ZrTaTiWC4 (Cm) / PBEsol / B0 305 GPa
FeCo6Ga5 (Cmmm) / PET-OMat-S (machine-learned potential) / B0 170 GPa
Mo3VSe7Te (P3m1) / rVV10 / B0 47 GPa
CdHg4Te5 (Imm2) / SevenNet-l3i5+D3(BJ) (machine-learned potential) / B0 38 GPa
MgTi2Ir2 (P4/mbm) / PBEsol / B0 176 GPa
BaAgBiSe3 (P2_1/m) / PBEsol / B0 40 GPa
NbW2Pt2Si6 (Cm) / r2SCAN / B0 197 GPa
HfSnO4 (Cmmm) / r2SCAN / B0 217 GPa
Ta2PdS6 (C2/m) / r2SCAN+D3(BJ) / B0 49 GPa
FePt3Ga (C2/c) / SevenNet-0 (machine-learned potential) / B0 196 GPa
CaLa2Ni4Ga2 (C2/m) / PET-OMat-S (machine-learned potential) / B0 75 GPa
Ti3Ir2NiGa3 (P-62m) / r2SCAN / B0 189 GPa
AgIn5Se8 (P-42m) / PET-OMAD-S+D3(BJ) (machine-learned potential) / B0 38 GPa
Ta3NbFe12 (Im-3m) / SevenNet-0 (machine-learned potential) / B0 145 GPa
Ta5Se4 (I4/m) / PET-MAD-S 1.6 (machine-learned potential) / B0 131 GPa
CoPt2Cu4 (Immm) / EAM (force field) / B0 169 GPa